DFT results

interstitial Cl in a stack of amorphous Al₂O₃ between Mo(110) electrodes with 6.2 more O per nm² (distance to the outermost electrode plane 2.2 Å, interface 1, sheet density 8.9×10¹³ cm⁻²) was studied in DFT (PBEsol) (remark: one site in one model; includes another atom's leaving its site; not checked against measurements), where its formation energy at the electrode's Fermi level (against Cl2 molecules) equals -1.46 eV.
an N vacancy in a stack of monoclinic HfO2(001) between TiN(111) electrodes (3.5 Å inside the electrode from interface 1, at a site bonded to 6 Ti, 6.3×10¹³ per cm²) was studied in LAK (remark: one site in one model; not checked against measurements), where its formation energy at the electrode's Fermi level (against N2 molecules) equals 2.97 eV.
the Si-for-Zr substitution in a metal-insulator-metal structure (TiN(111) electrodes, orthorhombic Hf₀.₅Zr₀.₅O₂, 5.6 excess O per nm²) (defect density 6.3×10¹³ cm⁻², site with O coordination number 6 in orthorhombic-phase Hf₀.₅Zr₀.₅O₂, 3.2 Å from the outer plane of the electrode at interface 2) was studied in DFT (PBEsol) (remark: one site in one model; not checked against measurements), where its formation energy at the electrode's Fermi level (against Si and hcp Zr) equals 2.34 eV.
Within HSE06 hybrid DFT, an N vacancy in a stack of monoclinic ZrO₂(010) sandwiched between TiN(001) electrodes (interface 1, electrode-side interfacial plane, coordination 5 Ti, 9.2×10^13 cm^-2) (remark: one site in one model; not checked against measurements) is found to have a formation energy at the electrode's Fermi level (against N2 molecules) of 2.57 eV.